LiSn2I5 (C2), +1% uniaxial strain along [100]; GLLB-SC; theoretical smallest direct gap 2.276 eV